DFT (LDA) run on wurtzite Al0.75Sc0.25N with Lu on 4.17% of the cation sites, stress-free, one quasi-random Al34Sc12Lu2N48 cell, uniform polarization reversal through the layered hexagonal structure (remark: the same calculation in r2SCAN+rVV10 missed its lab check; real films switch at far lower fields) finished: intrinsic coercive field from the maximum slope of the switching path, forward = 12.7 MV/cm, intrinsic coercive field from the maximum slope of the switching path, backward = 12.0 MV/cm
DFT (LDA) run on wurtzite Al0.75Sc0.25N alloyed with La at 16.7% of the cation sites, (0001) film at +1% biaxial strain, one quasi-random Al28Sc12La8N48 cell, uniform polarization reversal through the layered hexagonal structure (remark: the same calculation in r2SCAN+rVV10 missed its lab check; real films switch at far lower fields) finished: intrinsic coercive field from the maximum slope of the switching path, forward = 21.5 MV/cm, intrinsic coercive field from the maximum slope of the switching path, backward = 28.8 MV/cm
DFT-r2SCAN run on polar Pca2₁ phase of HfO2 with 6.25 cat.% Ti, (111) film at 0% biaxial strain, one quasi-random Hf30Ti2O64 cell, uniform polarization reversal with oxygen crossing the cation planes, through Pbcm (remark: the same calculation in r2SCAN+rVV10 missed its lab check; real films switch at far lower fields) finished: intrinsic coercive field from the maximum slope of the switching path, forward = 17.4 MV/cm, intrinsic coercive field from the maximum slope of the switching path, backward = 17.8 MV/cm
DFT-PBEsol run on polar orthorhombic (Pca21) Hf0.5Zr0.5O2 with La on 3.12% of the cation sites, Al on 3.12% of the cation sites and compensating vacancies on 1.56% of the O sites, stress-free, one quasi-random Hf15Zr15LaAlO63 cell, uniform polarization reversal through the tetragonal structure (remark: the same calculation in r2SCAN+rVV10 missed its lab check; the tetragonal structure is distorted; real films switch at far lower fields) finished: intrinsic coercive field from the maximum slope of the switching path, forward = 17.2 MV/cm, intrinsic coercive field from the maximum slope of the switching path, backward = 9.1 MV/cm